First-principles data

At the r²SCAN+rVV10 level, the strontium mercury cadmium telluride Sr3Hg6Cd5Te2 (R-3m, rhombohedral) (wavelength: 633, thickness: 10) shows a C* of 7, a planar-surface αs of 28 %, a daylight transmittance at a film thickness of 10 nm of 24 %, a spectral width of the hyperbolic region of 0.65 eV and a polarised reflectance contrast ΔR at 633 nm of 5 points. According to isotropic Eliashberg theory in PBEsol, CaCuH (Cmcm) has an isotropic Eliashberg Tc of 0.1 K. According to r2SCAN, fergusonite NbO4Y has a frequency of the highest optical mode at q = 0 neglecting LO–TO splitting of 811 cm^-1, a wavenumber of the most intense Raman band in the 120–400 cm⁻¹ region of 325 cm^-1, a scattering efficiency S of the strongest band at Raman shifts from 120 to 400 cm⁻¹ of 264.2 10⁻⁹ per cm and steradian, a total Raman dS/dΩ (non-LO modes, 120–400 cm⁻¹) of 749.4 10⁻⁹ per cm and steradian and an integrated intensity of the strongest Raman peak between 120 and 400 cm⁻¹ relative to the whole spectrum of 21 %. Measurements on NbO4Y (C2/c) find a highest zone-centre phonon of 832 cm⁻¹ (M fergusonite (monoclinic), Raman-active modes only, Raman spectroscopy). At the r2SCAN level, BeCN2 (I-4m2, tetragonal) shows a me* of 0.75 mₑ. At the isotropic Eliashberg theory in PBEsol level, As3GeHf2 (P-4m2, tetragonal) shows an isotropic Eliashberg Tc of 0.9 K. At the PET-OMAD, quasi-harmonic to first order (on a structure that the potential relaxed and DFT didn't) level, the sodium gold antimonide Na2AuSb (Cmcm, orthorhombic) shows an orientationally averaged coefficient of linear thermal expansion α at 300 K from a machine-learned interatomic potential of 27.8 ppm/K, a MLIP-predicted mode-averaged Gruneisen parameter at T = 300 K of 1.39, a linear thermal expansion coefficient along the a axis at 300 K from a machine-learning potential of 30.8 ppm/K, an αb (300 K, MLIP) of 33.0 ppm/K and a thermal expansion coefficient along the c axis at 300 K from a machine-learned potential of 19.5 ppm/K. At the r²SCAN+rVV10 level, the rubidium rhodium antimonide RbRh2Sb2 (I4/mmm, tetragonal) shows an average volume per atom of 25.8 Å3/atom. At the r2SCAN level, Ba2SrNbO5(OH) (P1) shows an average volume per atom of 15.3 Å3/atom. At the r2SCAN level, Cd6Nb6O19Se2 (I-42d) shows a net magnetization of 0.00 μB per atom. At the a symmetry test for piezoelectricity level, O8Pr6Se (P-31m, trigonal) shows a magnitude of the longitudinal piezoelectric coefficient d33 along c of 0.0 pC/N, a maximum thickness-extensional electromechanical coupling k_t² of 0.0 %, a highest longitudinal piezoelectric charge constant of 0.0 pC/N, a highest longitudinal piezoelectric stress constant of 0.00 C/m², a highest e31,f of a substrate-clamped film of 0.00 C/m² and a maximum piezoelectric voltage constant g33 of 0 mV m/N. According to r²SCAN+D4, ClGe2 (P-3m1, trigonal) has a theoretical smallest direct bandgap minus fundamental bandgap of an isolated layer of 0.00 eV, a monolayer ionization potential of 6.15 eV, a vacuum level offset ΔE_vac between the two sides of an isolated layer of 0.00 eV, a theoretical Eg(monolayer) − Eg(bulk) of 0.02 eV and an isolated-layer net areal moment density m/A of 0 μB per nm². According to Boltzmann equation in PET-MAD, on a structure that the potential relaxed and DFT didn't, the magnesium lead phosphide Mg2PbP2 (P-3m1, trigonal) (temperature: 300) has a relative weight of the Wigner coherence term in κ_lat at 300 K (BTE with an ML interatomic potential) of 13 %, a four-phonon scattering fraction for heat-carrying phonons at 300 K (BTE, MLIP) of 27 % and a κ-weighted median phonon MFP (MLIP, BTE, 300 K) of 2.2 nm. According to r²SCAN+rVV10, Cl4S (P2/c, monoclinic) has a net magnetization of 0.00 μB per atom. At the r²SCAN+rVV10 level, BBe2F2NaO3 (R-3c, rhombohedral) shows a net magnetization of 0.00 μB per atom. At the r²SCAN, from the optical spectrum level, Br2FTa (C2/m, monoclinic) shows a Drude plasma frequency of 1.69 eV. At the r2SCAN level, the zirconium sulfide ZrS3 (P21/m, monoclinic) shows a high-frequency dielectric constant of 6.98.